Simulation summary

- rhombohedral LaBi2AlO6 (R3, no. 146), Sr-for-La substitution, on 1 of 4 sublattice sites: vdW-DF total spin moment m_s of the cell 1 μ_B, maximum local spin moment 0.143 μ_B
- rhombohedral Sc2PbHfO6 (R3, no. 146), Mn-for-Sc substitution (site 2 of 2), on 1 of 8 sublattice sites: TM (remark: doubtful: the run may have ended in a false, metastable or unconverged electronic or spin state) total spin moment m_s of the cell 2 μ_B, maximum local spin moment 1.865 μ_B
- triclinic KCr3O8 (P-1, no. 2), neutral missing O atom (site 2 of 3), 36-site supercell: optB88-vdW total spin moment m_s of the cell 11 μ_B, maximum local spin moment 2.566 μ_B
- orthorhombic Cs4ClI3 (Cmmm, no. 65), neutral native Cl interstitial, 32-site supercell: r²SCAN total spin moment m_s of the cell 1 μ_B, maximum local spin moment 0.421 μ_B
- monoclinic SnSi7C8 (C2, no. 5), neutral missing C atom (site 3 of 4), 48-site supercell: r2SCAN+D3(BJ) (remark: doubtful: the run may have ended in a false, metastable or unconverged electronic or spin state) total spin moment m_s of the cell 2 μ_B, maximum local spin moment 0.149 μ_B
- trigonal VPt3S8 (P-3m1, no. 164), Bi-for-Pt substitution (site 1 of 2), on 1 of 9 sublattice sites: HSE06+D3(BJ) (remark: doubtful) total spin moment m_s of the cell 4 μ_B
- trigonal ZnS (P3m1, no. 156), Ir-for-Zn substitution (site 1 of 8), x_Ir = 3.12%: r²SCAN (remark: doubtful: the moment doesn't fit the electron count, so bands are partly filled on this k-mesh) total spin moment m_s of the cell 1.222 μ_B, maximum local spin moment 0.636 μ_B
- zincblende MgSe, Sb-for-Se substitution, on 1 of 27 sublattice sites: GGA-PBEsol total spin moment m_s of the cell 1 μ_B, maximum local spin moment 0.328 μ_B